First-principles data

Crystal, Symmetry, Case, Method, Volume [Å³/atom]
GeSiO4, I41md, +1% uniaxial strain along [110], GGA-PBEsol, 9